Calculated properties

Crystal & Symmetry & System & lab value & Functional & Work function [eV] \\
\hline
TiZnGa$_{2}$ & Pmma & (012) surface plane & - & r2SCAN meta-GGA & 4.49 \\
Ni3AuN & Pm-3m & (310) surface & - & r2SCAN meta-GGA & 4.79 \\
Mg$_{3}$Pt & P6$_{3}$/mmc & (0001) surface plane & - & r2SCAN meta-GGA & 3.36 \\
Li$_{2}$Co$_{3}$Al$_{4}$ & I4/mmm & (001) surface plane & - & r2SCAN meta-GGA & 3.07 \\
Na$_{5}$Ta$_{12}$N$_{20}$ & C2/m & (51$\bar{3}$) surface plane & - & r2SCAN meta-GGA & 3.03 \\
Hf$_{11}$N$_{12}$ & R$\bar{3}$m & (0001) surface plane & - & r2SCAN meta-GGA & 6.77 \\
PdPt$_{5}$ & Cmmm & (131) surface plane & - & r2SCAN meta-GGA & 5.62 \\
Y$_{6}$Mg$_{5}$Si$_{4}$ & Immm & (112) surface plane & - & r2SCAN meta-GGA & 3.61 \\
W$_{5}$Ge$_{3}$ & I4/mcm & (001) surface plane & - & r2SCAN meta-GGA & 4.51 \\
BaPd$_{2}$Si$_{2}$ & P4/mmm & (101) surface plane & - & r2SCAN meta-GGA & 3.53 \\
Ta$_{3}$Co$_{2}$PtAu & Cmmm & (010) surface plane & - & r2SCAN meta-GGA & 5.17 \\
manganese aluminum (MnAl) & C2/m & (001) surface plane & - & r2SCAN meta-GGA & 4.58 \\
Zr$_{2}$Fe$_{3}$Pd & R$\bar{3}$m & (21$\bar{3}$1) surface plane & - & r2SCAN meta-GGA & 3.77 \\
tantalum monosulfide (TaS) & P4/nmm & (001) surface plane & - & r2SCAN+rVV10 & 4.84 \\
silica (SiO$_{2}$) & P2$_{1}$2$_{1}$2$_{1}$ & (010) surface plane & SiO2 (phase not stated): work function = 5 eV & r2SCAN meta-GGA & 7.01 \\
HgSnBi$_{2}$ & Pmmn & (001) surface plane & - & r2SCAN+rVV10 & 4.32 \\
D03 Ta3W & Fm-3m & (110) surface & - & r2SCAN meta-GGA & 4.83 \\
TaCoB & Pnma & (112) surface plane & - & r2SCAN meta-GGA & 4.60 \\
Hf$_{2}$NbC$_{3}$ & P$\bar{3}$m1 & (10$\bar{1}$2) surface plane & - & r2SCAN meta-GGA & 3.62 \\
orthorhombic AuNNb$_{2}$ & Cmcm, orthorhombic & (150) facet & - & DFT (PBEsol) & 3.93 \\
Tl$_{3}$Zr$_{6}$N$_{4}$ & P6$_{3}$/mmc & (0001) surface plane & - & r2SCAN meta-GGA & 4.23 \\
Mg3Ni2 & Cmmm & (010) surface, no spin & - & r2SCAN meta-GGA & 3.16 \\
Zr2TeI2 & P-62c & (0001) surface & - & r2SCAN+rVV10 & 3.35 \\
Ba$_{4}$ZnO & Cmcm & (010) surface plane & - & r2SCAN meta-GGA & 2.41 \\